Computed values

formula	symmetry	functional	remark	alloy formation enthalpy from the P4/mmm parent compounds TiCoAl5 and NiCoAl5 [meV/atom]
TiNiCo2Al10	I4/mmm	HSE06	doubtful: it includes the strain energy of another functional's geometry	27.11